H transfer from adsorbed (CH3)2NNH2 to the surface, leaving adsorbed CH3N(CH2)NH2, on Rh(111) already bearing 1.9 MeCp ligands per square nanometer, surface cell area 1.57 nm² by harmonic transition-state theory on r2SCAN+rVV10//rev-vdW-DF2 (remark: the same calculation in rev-vdW-DF2 missed its lab check on clean surfaces' barriers; any barrier to entering the layer is left out; the slab's lower magnetic state isn't used; may be too fast, as any rise to the separated fragments isn't counted) => log10(sr) at 300 °C, with sr the reactive sticking coefficient without blocking by the layer 0.0
the reaction H2O* → OH* + H* on Mo(110) precovered with 2.3 (EtCp) per nm², 1.75 nm² cell by harmonic transition-state theory on r2SCAN+rVV10//rev-vdW-DF2 (remark: the same calculation in rev-vdW-DF2 missed its lab check on clean surfaces' barriers; any barrier to entering the layer is left out) => log10(sr) at 300 °C, with sr the reactive sticking coefficient without blocking by the layer -0.1
reaction Ru(Me-amd)2(CO)2* → Ru(Me-amd)2(CO)* + CO* on Ru(10-15) precovered with 11.8 H per nm², 1.69 nm² cell, Me-amd: N,N'-dimethylacetamidinate by harmonic transition-state theory on r2SCAN+rVV10//rev-vdW-DF2 (remark: the same calculation in rev-vdW-DF2 missed its lab check on clean surfaces' barriers; any barrier to entering the layer is left out; DFT didn't follow the whole path; may be too fast, as any rise to the separated fragments isn't counted) => log10(sr) at 300 °C, with sr the reactive sticking coefficient without blocking by the layer 0.0
Ir(acac)(CO)2* → Ir(acac)(CO)* + CO* on Ir(111) with 7.4 O per nm² preadsorbed, 1.61 nm² cell, acac: acetylacetonate by harmonic transition-state theory on RPBE//rev-vdW-DF2 (remark: may be too fast, as any rise to the separated fragments isn't counted) => log10(sr) at 300 °C, with sr the reactive sticking coefficient without blocking by the layer -13.7
reaction Si2Cl6* → 2 SiCl3* on Co/Si-terminated CoSi(100) precovered with 13.7 Si per nm², surface cell area 1.17 nm² by harmonic transition-state theory on RPBE//rev-vdW-DF2 (remark: the barrier may be too low, as DFT didn't follow the whole path; DFT didn't follow the whole path; may be too fast, as any rise to the separated fragments isn't counted) => log10 of the reaction probability per gas-surface collision at 300 °C -14.7
reaction SiH3Cl* → SiH2Cl* + H* on Si-terminated PtSi(011) (axes b < a < c) precovered with 4.4 PF3 per nm², surface cell area 1.58 nm² by harmonic transition-state theory on r2SCAN+rVV10//rev-vdW-DF2 (remark: the same calculation in rev-vdW-DF2 missed its lab check on clean surfaces' barriers; the layer has a lower arrangement that the search missed; counts from the reactant's rearranged layer; the search may have missed a lower arrangement of the layer; any barrier to entering the layer is left out) => log10(sr) at 300 °C, with sr the reactive sticking coefficient without blocking by the layer -1.1
WBr5* → WBr4* + Br* on the Si-terminated tetragonal WSi2(112) surface with 4.8 CH3/nm² preadsorbed, surface cell area 1.24 nm² by harmonic transition-state theory on RPBE//rev-vdW-DF2 (remark: the surface itself rearranges; the layer rearranges into a higher form than its reference, and a lower one may exist; any barrier to entering the layer is left out; may be too fast, as any rise to the separated fragments isn't counted) => log10(sr) at 300 °C, with sr the reactive sticking coefficient without blocking by the layer -31.4
the reaction NbBr5* → NbBr4* + Br* on Si-terminated NbSi2(10-12) precovered with 5.2 I per nm², 1.53 nm² cell by harmonic transition-state theory on RPBE//rev-vdW-DF2 (remark: the saddle has no imaginary mode on a rigid slab; the surface itself rearranges; the layer rearranges into a higher form than its reference, and a lower one may exist; may be too fast, as any rise to the separated fragments isn't counted) => log10(sr) at 300 °C, with sr the reactive sticking coefficient without blocking by the layer -35.0
reaction Si2H6* → 2 SiH3* on Si-terminated tetragonal MoSi2(112) precovered with 5.6 I per nm², surface cell area 1.24 nm² by harmonic transition-state theory on r2SCAN+rVV10//rev-vdW-DF2 (remark: the same calculation in rev-vdW-DF2 missed its lab check on clean surfaces' barriers; the barrier may be far too high, as the path may not begin at the reactant's lowest pose; the surface itself rearranges; the layer rearranges into a higher form than its reference, and a lower one may exist; the search may have missed a lower arrangement of the layer) => log10(sr) at 300 °C, with sr the reactive sticking coefficient without blocking by the layer -17.2
SiH2I2(a) → SiH2I(a) + I(a) on Si-terminated TaSi2(10-12) predosed to a coverage of 9.2 Cl atoms/nm², surface cell area 1.53 nm² by harmonic transition-state theory on RPBE//rev-vdW-DF2 (remark: the layer has a lower arrangement that the search missed; the barrier may be too high, as the path starts above the reactants' lowest state; the surface itself rearranges; counts from the reactant's rearranged layer; the top may be too high, as its layer is in a higher form than the reactant's; may include a further rebuilding of the surface; the layer is metastable; DFT didn't follow the whole path) => log10(sr) at 300 °C, with sr the reactive sticking coefficient without blocking by the layer -40.5
elementary step Rh(CH2CHCH2)(CO)2* → Rh(CH2CCH2)(CO)2* + H* on the Rh-precovered (20.2 per nm²) Si-terminated RhSi(011) surface of MnP type, axes b < a < c, surface cell area 1.58 nm² by harmonic transition-state theory on RPBE//rev-vdW-DF2 (remark: the surface itself rearranges; may be too fast, as any rise to the separated fragments isn't counted) => log10 of the reaction probability per gas-surface collision at 300 °C 0.0
reaction Si3H8* → SiH3SiH2SiH2* + H* on Ru/Si-terminated CsCl-type RuSi(110) with 2.1 trimethylenemethane (tmm) per nm² preadsorbed, 0.97 nm² cell, tmm: trimethylenemethane by harmonic transition-state theory on RPBE//rev-vdW-DF2 => log10(sr) at 300 °C, with sr the reactive sticking coefficient without blocking by the layer -6.0
the reaction Al(CH3)3* → Al(CH3)2* + CH3* on Al/Rh-terminated RhAl(110) precovered with 15.8 Rh per nm², 1.01 nm² cell by harmonic transition-state theory on r2SCAN+rVV10//rev-vdW-DF2 (remark: the same calculation in rev-vdW-DF2 missed its lab check on clean surfaces' barriers; only an estimate, as no saddle converged; further bonds break past the saddle) => log10 of the reaction probability per gas-surface collision at 300 °C 0.0
the reaction Sc(N(CH3)2)3* → Sc(N(CH3)2)2* + N(CH3)2* on Al/Sc-terminated Al3Sc(111) precovered with 15.3 Al per nm², 2.03 nm² cell by harmonic transition-state theory on r2SCAN+rVV10//rev-vdW-DF2 (remark: the same calculation in rev-vdW-DF2 missed its lab check on clean surfaces' barriers; the surface itself rearranges; only an estimate, as no saddle converged; may be too fast, as any rise to the separated fragments isn't counted) => log10 of the reaction probability per gas-surface collision at 300 °C 0.0
H transfer from adsorbed SiHCl3 to the surface, leaving adsorbed SiCl3, on Si-terminated C54-TiSi2(111) already bearing 3.7 N(CH3)2 per square nanometer, surface cell area 1.36 nm² by harmonic transition-state theory on RPBE//rev-vdW-DF2 (remark: the barrier may be too high, as the path starts above the reactants' lowest state; the layer rearranges into a higher form than its reference, and a lower one may exist; DFT didn't follow the whole path; may be too fast, as any rise to the separated fragments isn't counted) => log10(sr) at 300 °C, with sr the reactive sticking coefficient without blocking by the layer -23.3
the reaction TiBr4* → TiBr3* + Br* on Al-terminated Al3Ti(110) precovered with 3.6 CH3CH(CH2)CH3 per nm², 1.4 nm² cell by harmonic transition-state theory on r2SCAN+rVV10//rev-vdW-DF2 (remark: the same calculation in rev-vdW-DF2 missed its lab check on clean surfaces' barriers; the layer rearranges into a higher form than its reference, and a lower one may exist; may be too fast, as any rise to the separated fragments isn't counted) => log10(sr) at 300 °C, with sr the reactive sticking coefficient without blocking by the layer -5.7